According to PET-OMat-S (machine-learned potential), Cr3 Rh1 (#221) (remark: without LO-TO splitting) has a highest Γ-point phonon frequency of 305 cm-1.